Task: estimate the r2SCAN result for Ta2B2C in R-3m, #166.
Answer: bulk modulus B0 328 GPa